compound	symmetry	functional	result
monoclinic Bi2Sb2Se3Te3	Pm	PBE+D3(BJ)	lattice constant a 7.219 Å; lattice constant b 4.207 Å; lattice constant c 10.06 Å; density 7.125 g/cm³; mean distance to the nearest neighbour 2.914 Å; β of the conventional cell 102.3 °
orthorhombic ScLa3O6	Amm2	r2SCAN	lattice constant a 3.921 Å; lattice constant b 9.425 Å; lattice constant c 8.493 Å